{"formula": "ordered In0.25Al0.75As", "sg": "Cc", "xc": "PBE+D3(BJ)", "computed band gap [eV]": 1.28}
{"formula": "Si-I", "expt.": "band gap 1.1 eV (bulk)", "xc": "rSCAN", "computed band gap [eV]": 0.78}
{"formula": "ordered Hf0.5Zr0.5SSe", "sg": "Cm", "case": "nanosheet, thickness 1 layer", "xc": "GLLB-SC", "computed band gap [eV]": 1.43}
{"formula": "3R-MoS2", "sg": "R3m", "case": "sheet, 3 layers", "xc": "HSE06", "computed band gap [eV]": 1.54}
{"formula": "TaTiN2", "sg": "P4/mmm", "xc": "PBE", "computed band gap [eV]": 0.00}
{"formula": "Ta2O5(010) slab", "sg": "Cmmm", "case": "12.9-Å-thick slab", "expt.": "bulk Ta2O5 (phase not stated): band gap 3.9 eV", "xc": "r2SCAN", "computed band gap [eV]": 1.36}
{"formula": "Mg4CdS5", "sg": "I-4m2", "case": "(100) surface, 6.0 Å film", "xc": "PW91", "computed band gap [eV]": 2.75}
{"formula": "Hf2TaS2Se4", "sg": "Cm", "case": "nanosheet, thickness 1 layer", "xc": "r2SCAN+rVV10", "computed band gap [eV]": 0.00}
{"formula": "Y3TiO6", "sg": "R3", "xc": "PBE", "computed band gap [eV]": 0.00}
{"formula": "ordered Sn0.5Ge0.5Te", "sg": "Cm", "xc": "B3LYP", "computed band gap [eV]": 1.32}
{"formula": "CdHgZnTe3", "case": "film, in (010) orientation,, t_film ≈ 9 Å, surface ∥ parent {100}_tet, S replacing the outermost Te", "xc": "HSE06@PBE", "computed band gap [eV]": 1.24}
{"formula": "CaF2-type NiSi2(111) slab", "case": "6.3-Å-thick slab", "xc": "LDA", "computed band gap [eV]": 0.00}
{"formula": "HfTiN", "sg": "Cmmm", "case": "(010) surface, 11.2 Å film", "xc": "rev-vdW-DF2", "computed band gap [eV]": 0.00}
{"formula": "alpha-CsPbBr3", "xc": "HSE06", "computed band gap [eV]": 2.31}
{"formula": "Co3Si2", "sg": "P-6m2", "xc": "PBEsol", "computed band gap [eV]": 0.00}
{"formula": "SnPt2S2Se4", "sg": "C2", "xc": "HSE06@PBE", "computed band gap [eV]": 1.26}